First-principles data

compound & symmetry & system & measured & theory & remark & result \\
\hline
tetragonal SnZr$_2$CGe$_2$ & I$\bar{4}$m2, no. 119 & -1.5% biaxial strain in the (001) plane & - & LAK & - & volume 25 Å³/atom \\
tetragonal Cd$_2$SSe & P4/mmm, no. 123 & at 8 GPa & - & LDA & - & calculated band gap 0.0 eV \\
trigonal Pb$_2$GeSe$_3$ & P$\bar{3}$m1, no. 164 & +0.5% biaxial strain in the (10-10) plane & - & PBE & doubtful: the gap is so narrow that the bands may be crossed or inverted & calculated smallest direct gap 0.192 eV \\
tetragonal sodium tantalum niobium oxide (Na$_2$TaNbO$_6$) & P4/mmm, no. 123 & - & - & LDA & - & shear modulus (Hill average) 115.3 GPa; Young's modulus (Hill average) 293.1 GPa; elastic constant C11 484.6 GPa; elastic constant C12 76.76 GPa; elastic constant C13 76.74 GPa \\
monoclinic yttrium scandium indium nitride (Y$_3$Sc$_2$InN$_6$) & P2/m, no. 10 & +1.5% uniaxial strain along [100], other dimensions held & - & PBEsol & - & electron effective mass 0.25 m_e \\
GeCSi2O8 & C2 & - & - & PW91 & - & formation energy -1.9 eV/atom \\
trigonal hafnium titanium vanadium nitride (HfTiVN$_3$) & P3m1, no. 156 & -1.6% biaxial strain in the (10-10) plane & - & PET-OMat-S (machine-learned potential) & - & energy relative to the unstrained cell 7.437 meV/atom; mean in-plane stress, positive in tension -7.545 GPa \\
tetragonal hafnium zirconium titanium oxide (Hf$_2$ZrTiO$_8$) & P$\bar{4}$2m, no. 111 & -0.8% uniaxial strain along [100] & - & MACE-MPA-0+D3(BJ) (machine-learned potential) & - & energy relative to the unstrained cell 0.738 meV/atom; uniaxial stress, positive in tension -2.772 GPa \\
In$_3$GaSe$_3$S & - & sheet, -0.75% biaxial strain in its plane & - & PBEsol & doubtful & hole mass (harmonic mean over directions) 0.306 m_e \\
tetragonal Ru-Ni compound RuNi & P4/mmm, no. 123 & - & - & PBEsol & without LO-TO splitting & highest zone-center phonon 243 cm-1 \\
monoclinic scandium aluminum nitride (Sc$_7$AlN$_8$) & C2/m, no. 12 & - & - & PBEsol & doubtful: the gap is so narrow that the bands may be crossed or inverted & calculated smallest direct gap 0.810 eV \\
rhombohedral BiFeO3 & R3c & +2% uniaxial strain along [0001] & unstrained BiFeO3 (R3c): ordered moment 3.8 μB (for Fe, approximate) & r2SCAN & not the ground state & largest spin moment on one atom 4.126 μB; energy relative to the unstrained cell 1.694 meV/atom; uniaxial stress, positive in tension 2.442 GPa \\
orthorhombic ZrHfSiGe & Pmmm, no. 47 & - & - & PBE & - & density of states within about 0.2 eV of the Fermi level 0.421 states/eV per atom; mean Fermi velocity 4.242 10⁵ m/s \\
Cs2AuInBr6 & Fm-3m & - & - & PBE & doubtful & mean distance from the Au site to its 6 nearest neighbours 2.818 Å \\
rhombohedral MgCdAlGa$_3$Se$_8$ & R3m, no. 160 & - & - & PBEsol & - & volume 23 Å³/atom \\
monoclinic yttrium scandium aluminum oxide (YScAl$_2$O$_6$) & P2$_1$/c, no. 14 & - & - & PBE & without LO-TO splitting & highest zone-center phonon 807 cm-1 \\
orthorhombic tin zinc oxide (Sn$_2$ZnO$_3$) & Cmm2, no. 35 & - & - & r2SCAN+D3(BJ) & - & longest distance from Sn to its first shell of neighbours 2.222 Å \\
monoclinic gallium titanium oxide (Ga$_2$TiO$_5$) & C2/c, no. 15 & -0.8% uniaxial strain along [010] & - & PBE0 & - & calculated band gap 4.8 eV \\
monoclinic ZrHfCN & Cm, no. 8 & - & - & r2SCAN & - & mean distance from the Zr site to its 6 nearest neighbours 2.314 Å \\
NiSe & P42/mmc & -1.5% uniaxial strain along [001] & unstrained NiSe (phase not stated): density 7.2 g/cm³ (300 K) & r2SCAN & - & lattice constant a 3.517 Å; lattice constant c 5.978 Å; density 6.182 g/cm³; mean distance to the nearest neighbour 2.308 Å; shortest distance from Ni to its first shell of neighbours 2.308 Å; longest distance from Ni to its first shell of neighbours 2.308 Å \\
trigonal magnesium zinc oxide (MgZnO$_2$) & P3m1, no. 156 & +1% biaxial strain in the (0001) plane & Mg0.5Zn0.5O (alloy): band gap 4.5 eV (film, metastable solid solution) & GW (G₀W₀@PBE) & - & calculated band gap 3.4 eV \\
cubic copper(II) selenide & F$\bar{4}$3m, no. 216 & - & - & WC & - & density of states within about 0.2 eV of the Fermi level 0.778 states/eV per atom; mean Fermi velocity 5.463 10⁵ m/s \\
triclinic Sn$_2$GeSiO$_8$ & P1, no. 1 & - & - & r2SCAN & - & hole mass (harmonic mean over directions) 1.483 m_e; energy relative to the P2/m order -12.61 meV/atom \\
monoclinic europium strontium oxide (EuSrO$_2$) & P2/m, no. 10 & - & - & r2SCAN & - & volume 17 Å³/atom \\